Calculated properties

r2SCAN+rVV10 run on p(2×1)-O/Mo(110) (0.5 ML, threefold hollow), C atom (in C12H30HfN3; bonded to 3 H and C; one of 6 alike) of reacted Hf(NEt2)4 (split into C12H30HfN3 (on O) and C4H10N (on Mo)), adsorbed at a surface density of 0.55 × 10¹⁴ per cm² (remark: other products may be lower) finished: bond length C-H = 1.09 Å, bond length C-C = 1.52 Å, height above the adsorbate-free surface's top heavy atom = 2.9 Å
r2SCAN+rVV10 run on distorted cubic TaN(100) without adsorbates, C atom (bonded to H and 2 C; one of 2 alike) of intact adsorbed CoCp2, adsorbed at a surface density of 0.65 × 10¹⁴ per cm² (remark: the thin slab distorts; the surface is metastable, as it has a lower form; partly dissociated, with a bond stretched by over 18%) finished: bond length C-H = 1.08 Å, shortest bond length C-C = 1.39 Å, longest bond length C-C = 1.44 Å, height above the adsorbate-free surface's top heavy atom = 2.7 Å
r2SCAN+rVV10 run on bare AlN(10-10), C atom (in C4H10Ga; bonded to 2 H, C and Ga; one of 2 alike) of reacted GaEt3 (split into C4H10Ga (on Al and N) and C2H5 (on Al)), coverage 1.08 per nm² (remark: other products may be lower) finished: bond length C-H = 1.09 Å, bond length C-C = 1.53 Å, bond length C-Ga = 2.01 Å, height above the adsorbate-free surface's top heavy atom = 2.6 Å
r2SCAN+rVV10 run on GaN(0001), with NH2 on three in four of the top Ga atoms and NH3 on the rest, C atom (in CHO2, which has no bond to the surface; bonded to H and 2 O) of reacted HCOOH (split into CHO2 (with no bond to the surface) and H (on N)), coverage 0.95 per nm² (remark: the slab has an unscreened polarization field; other products may be lower) finished: bond length C-H = 1.11 Å, shortest bond length C-O = 1.24 Å, longest bond length C-O = 1.28 Å, height above the adsorbate-free surface's top heavy atom = 2.7 Å
r2SCAN+rVV10 run on fluorinated monoclinic HfO2(-111), with 18.3 F per nm², C atom (bonded to H, O and 2 C) of intact adsorbed AlMe2(OiPr), coverage 0.76 per nm² (remark: the surface is metastable, as it has a lower form; a bond of the surface opens) finished: bond length C-H = 1.09 Å, bond length C-O = 1.47 Å, shortest bond length C-C = 1.51 Å, longest bond length C-C = 1.52 Å, height above the adsorbate-free surface's top heavy atom = 2.5 Å
r2SCAN+rVV10 run on bare Cu(111), C atom (in C2H6In; bonded to 3 H and In; one of 2 alike) of the adsorbed product of the step InMe3 → InMe2* + Me*, coverage 1.14 per nm² (remark: the product may have lower forms) finished: bond length C-H = 1.09 Å, bond length C-In = 2.18 Å, height above the adsorbate-free surface's top heavy atom = 3.4 Å
r2SCAN+rVV10 run on bare bixbyite In2O3(111), C atom (bonded to H and 2 C) of intact adsorbed acetylacetone (enol), coverage 0.56 per nm² (remark: at best metastable, as a reacted form is lower) finished: bond length C-H = 1.08 Å, shortest bond length C-C = 1.35 Å, longest bond length C-C = 1.50 Å, height above the adsorbate-free surface's top heavy atom = 1.9 Å
r2SCAN+rVV10 run on bare β-Si3N4 (0001) surface, C atom (bonded to 3 H and C; one of 4 alike) of intact adsorbed Hf(NEtMe)4, adsorbed at a surface density of 0.67 × 10¹⁴ per cm² (remark: the surface is metastable, as it has a lower form; partly dissociated, with a bond stretched by over 18%) finished: bond length C-H = 1.09 Å, bond length C-C = 1.52 Å, height above the adsorbate-free surface's top heavy atom = 2.7 Å